The initial uptake of MoCl5 with no inhibitor on bare Ru(0001) versus amorphous SiO2 with 4.1 OH per nm² (precursor at 10 Pa) was studied in transition-state theory on rev-vdW-DF2//r2SCAN+rVV10 (no better than guessing on published processes) (remark: this method missed its lab check on sticking probabilities; first steps on ideal surfaces, not a film's selectivity; one patch of a glass that a learned potential made; the slab has a lower form; this approach missed its lab check on selectivity; uptake on Ru(0001) may be too high; uptake on SiO2 may be too low), where its base-10 logarithm of the uptake rate on Ru(0001) relative to SiO₂ at 250 °C equals 2.0, its base-10 logarithm of the uptake rate on Ru(0001) relative to SiO₂ at 400 °C equals 2.5 and its base-10 logarithm of the uptake rate on Ru(0001) relative to SiO₂ at 550 °C equals 2.8.